At the r2SCAN with HSE06 band edges level, ZrW2 on Ge (111) (remark: this method failed its lab check) shows an n-type SBH of 0.48 eV and a p-type SBH of 0.17 eV.
At the r2SCAN+rVV10 with HSE06 band edges level, ZnAl2Se4 (100) with a NbPd3 (001) overlayer (remark: this method failed a lab check: a barrier's change between two metals on one substrate) shows an n-type SBH of 1.45 eV and a p-type SBH of 1.78 eV.